Calculated properties

r²SCAN+rVV10 run on bilayer of GaSe-type Ga2SeTe (Se-Ga-Ga-Te from the bottom) on SnSe2 in AbC BccB stacking, site order bottom to top, uppercase = anion, coherently strained layers (remark: not checked against measurements) finished: energy relative to AbC AbbA stacking = 4.20 meV per unit cell, interlayer spacing between the facing atomic planes = 3.210 Å, electrostatic potential step (vacuum above minus below) = 426.1 mV, interlayer shear mode of rigid layers = 13.5 cm-1, interlayer breathing mode of rigid layers = 25.0 cm-1, electron transfer from the lower layer to the upper = -2.69 ×10¹² cm⁻²
optB86b-vdW run on bilayer of GaSe-type GaInS2 (S-In-Ga-S from the bottom) on HfSe2 in AbC BccB stacking, site order bottom to top, uppercase = anion, coherently strained layers (remark: not checked against measurements; sensitive to the choice of valence shells) finished: energy relative to AbC AbbA stacking = 15.15 meV per unit cell, interlayer spacing between the facing atomic planes = 3.105 Å
r²SCAN+rVV10 run on bilayer of GaSe-type GaInS2 (S-In-Ga-S from the bottom) on PtSe2 with its upper layer shifted 7/12 of the cell's long diagonal from AbC CaaC stacking, bottom-up site labels, anion sites upper case, layers lattice-matched by strain, AbC AbbA located at 1/3 (remark: not checked against measurements) finished: energy relative to AbC AbbA stacking = 5.42 meV per unit cell, interlayer spacing between the facing atomic planes = 3.179 Å, electrostatic potential step (vacuum above minus below) = 438.3 mV